Calculated properties

According to r2SCAN+rVV10, orthorhombic AgAuCl₄Rb₂ [Fmmm] has an energy of formation of -1.38 eV/atom. According to r2SCAN+rVV10, trigonal Ba₆Cl₇Cs₃Ge₂ [P3̄1m] has an energy of formation of -1.97 eV/atom. At the r²SCAN level, monoclinic Cs₄Pb₂Sn₃ [P2₁] shows an energy of formation of -0.34 eV/atom. According to r²SCAN, orthorhombic As₃Cu₂LaNi₃ [Cmcm] has an energy of formation of -0.53 eV/atom.